Simulation summary

We ran r2SCAN+rVV10//rev-vdW-DF2 on the step from cyclo[CCHCHCH(O)CHCH]* and O* (initial state) to cyclo[CCCHCH(O)CHCH]* and OH* (final state) on the Mo(110) facet (remark: not checked against measurements) and found that its reaction energy at infinite separation of the adsorbed species is 0.50 eV.